First-principles data

Task: estimate the r2SCAN result for a complex of a Sn substitutional on In and a native O interstitial (Sn_In–Oᵢ) in bixbyite In₂O₃ (Ia3̄) (charge -1, on the In site with 6 O at 2.13 to 2.23 Å, atom: O with 1 Sn at 2.06 Å, 3 In at 2.15 to 2.31 Å and 6 O at 2.49 to 2.65 Å, part of the defect).
Answer: ground-state partial charge on oxygen from Bader analysis -1.27 e and change in O Bader charge relative to the perfect crystal 0.02 e

Task: estimate the r2SCAN result for Sn on Hf's site next to interstitial O in monoclinic HfO2 (P21/c) (charge +2, atom: O with 2 O at 1.46 to 1.51 Å and 2 Hf at 2.26 to 2.60 Å, part of the defect).
Answer: ground-state partial charge on oxygen from Bader analysis -0.15 e

Task: estimate the r2SCAN result for a complex of an As substitutional on Si and a C substitutional on Si (As_Si–C_Si) in alpha-quartz SiO₂ (P3₂21) (charge +1, atom: O with 1 As at 1.62 Å, 1.6 Å from the defect).
Answer: ground-state partial charge on oxygen from Bader analysis -1.08 e and change in O Bader charge relative to the perfect crystal 0.54 e

Task: estimate the r2SCAN result for an O-on-N antisite defect (O_N) in sinoite (Si₂N₂O) (q = +1).
Answer: Bader charge on a single O atom at 0.0 Å from the defect centre -1.67 e, average partial charge from Bader analysis of 3 silicon atoms 1.8 Å away from the defect center 3.14 e, Bader charge on a single O atom at 2.6 Å from the defect centre -1.63 e, average partial charge from Bader analysis of 2 oxygen atoms 2.7 Å away from the defect center -1.63 e, Bader charge on a single N atom at 2.7 Å from the defect centre -2.30 e and average partial charge from Bader analysis of 5 nitrogen atoms 2.8 Å away from the defect center -2.30 e